First-principles data

Calculations on MgCd2SeTe2 (space group No. 71) with SevenNet-0 (machine-learned potential) (remark: without LO-TO splitting) yield a highest phonon wavenumber at q = 0 (without LO–TO splitting) of 197 1/cm. With PET-OMat-S (machine-learned potential), we obtain for Au6Si (space group No. 123) (remark: without LO-TO splitting) a highest phonon wavenumber at q = 0 (without LO–TO splitting) of 271 1/cm. With r2SCAN, we obtain for Co2AgCu (space group No. 99) (remark: without LO-TO splitting) a highest phonon wavenumber at q = 0 (without LO–TO splitting) of 255 1/cm. Calculations on SrCd2Au2Al2 (space group No. 166) with PBEsol (remark: without LO-TO splitting) yield a highest phonon wavenumber at q = 0 (without LO–TO splitting) of 282 1/cm. With PET-OMat-S (machine-learned potential), we obtain for TiTaCo3Ni (space group No. 160) (remark: without LO-TO splitting) a highest phonon wavenumber at q = 0 (without LO–TO splitting) of 377 1/cm. With MACE-MPA-0 (machine-learned potential), we obtain for La2Rh4CuBi3 (space group No. 115) (remark: doubtful: it relaxed to a cell whose proportions differ from the given one's by over 8%; without LO-TO splitting) a highest phonon wavenumber at q = 0 (without LO–TO splitting) of 178 1/cm. Calculations on Ta2SnO6 (space group No. 12) with MACE-MPA-0 (machine-learned potential) (remark: without LO-TO splitting) yield a highest phonon wavenumber at q = 0 (without LO–TO splitting) of 792 1/cm. Calculations on InGeS3 (space group C2/m) with PET-OMat-S+D3(BJ) (machine-learned potential) (remark: without LO-TO splitting) yield a highest phonon wavenumber at q = 0 (without LO–TO splitting) of 417 1/cm. Calculations on Mg3CrO6 (space group No. 146) with optB88-vdW (remark: without LO-TO splitting) yield a highest phonon wavenumber at q = 0 (without LO–TO splitting) of 739 1/cm. With PET-OMat-S (machine-learned potential), we obtain for Mg4In3Cd (space group P4/mmm) (remark: doubtful: it relaxed to a cell whose proportions differ from the given one's by over 8%; without LO-TO splitting) a highest phonon wavenumber at q = 0 (without LO–TO splitting) of 185 1/cm. With PBEsol, we obtain for MgPd6Al (space group P4/mmm) (remark: without LO-TO splitting) a highest phonon wavenumber at q = 0 (without LO–TO splitting) of 267 1/cm. With PBEsol, we obtain for Sc4PtAuAg6 (space group I4mm) (remark: without LO-TO splitting) a highest phonon wavenumber at q = 0 (without LO–TO splitting) of 244 1/cm. With rVV10, we obtain for C12H14MnN4O14 (space group No. 2) (at 1.5 GPa) (remark: doubtful; without LO-TO splitting) a highest phonon wavenumber at q = 0 (without LO–TO splitting) of 3545 1/cm. Calculations on In5AlP5Bi (space group No. 156) with GFN1-xTB (tight binding) (remark: without LO-TO splitting) yield a highest phonon wavenumber at q = 0 (without LO–TO splitting) of 353 1/cm. Calculations on chromium titanium aluminium carbide (TiCr2AlC2) (space group No. 194) with MACE-MPA-0 (machine-learned potential) (remark: without LO-TO splitting) yield a highest phonon wavenumber at q = 0 (without LO–TO splitting) of 603 1/cm. With MACE-MPA-0 (machine-learned potential), we obtain for LaNiSn (space group P-62m) (remark: without LO-TO splitting) a highest phonon wavenumber at q = 0 (without LO–TO splitting) of 164 1/cm.